Computed values

rev-vdW-DF2 predicts that Pd$_2$PtTe$_6$ [P-3m1] has a density of states N(E) averaged over approximately E$_F$ ± 0.4 eV of 0.440 states/eV per atom.

PET-OMat-S (machine-learned potential) gives neutral boron on the arsenic site (site 2 of 6) in GaBAs$_2$ [P3m1] (48-atom cell, from the pure elements) an E$_{form}$ of 2.4 eV.

r2SCAN predicts that Na substituting for Ca in Ca2Nb2O7 [Fd-3m] (1 in 8) has a total magnetic moment per cell of 1 Bohr magnetons and a max. atomic spin moment m$_s$ of 0.418 Bohr magnetons.

HSEsol+SOC predicts that the ordered In$_{0.8}$Al$_{0.2}$P$_{0.8}$Sb$_{0.2}$ (100) surface [I-4m2] (4.2 Å film) has a calculated lowest direct band-gap energy E$_{dir}$ of 1.525 eV.

PBEsol predicts that a neutral Nb-on-Zr antisite in ZrNbGe2Sb2 [P4mm] (24-atom cell) has a density of states N(E) averaged over approximately E$_F$ ± 0.4 eV of 0.302 states/eV per atom.

SevenNet-0 (machine-learned potential) gives Zr substituting for La in LaO2 [Immm] (1 in 10) a substitution energy E$_{sub}$ of -0.4 eV.

rSCAN gives HfK$_2$F$_6$ [P-62m] a CBM effective mass of 0.66 m_e.

r2SCAN gives Mo$_2$Ba$_4$S$_7$O [C2/m] a calculated bandgap energy of 0.0 eV.